Compound	Space group	Case	Functional	Result
zinc-blende GeSi	F-43m	interstitial F, ordered model, charge -1	r2SCAN	distance from F to Si (the nearest Si) 1.87 Å; stretching force constant between F and Si (the nearest Si) 1.8 eV/Å²; distance from F to Si (the 2nd to 4th nearest Si) 2.52 Å; stretching force constant between F and Si (the 2nd to 4th nearest Si) -0.2 eV/Å²; distance from F to Ge (the 3 nearest Ge) 2.73 Å; stretching force constant between F and Ge (the 3 nearest Ge) 2.0 eV/Å²
4H-carborundum	-	F_C center, polytype 4H, h site of the C sublattice, charge q = +1, relaxed geometry with off-site F	r2SCAN	distance from F to Si (the 3rd to 4th nearest Si among the neighbors of F and of its starting site) 2.52 Å; stretching force constant between F and Si (the 3rd to 4th nearest Si among the neighbors of F and of its starting site) 2.1 eV/Å²
diamond cubic elemental silicon	Fd-3m, no. 227	F_i center, in the q = -1 charge state	HSE06	distance from F to Si (the 4 nearest Si) 2.33 Å; stretching force constant between F and Si (the 4 nearest Si) -0.9 eV/Å²; distance from F to Si (the 5th to 10th nearest Si) 2.75 Å; stretching force constant between F and Si (the 5th to 10th nearest Si) 1.1 eV/Å²